At the r2SCAN + a Boltzmann size-effect model level, Pt2Mo-type VNi2 (space group Immm) (grain-boundary-free, perfectly rough surfaces (p = 0), orientationally averaged) (remark: not checked against measurements; its bulk resistivity comes from a calculation that missed its lab check) shows a ρ(295 K) of a square wire, w = h = 5 nm of 46.1 μΩ-cm, a ρ(295 K) of a square wire, w = h = 10 nm of 33.8 μΩ-cm, a ρ(295 K) of a square wire, w = h = 20 nm of 27.6 μΩ-cm and a ρ(295 K) of a square wire, w = h = 50 nm of 24.1 μΩ-cm.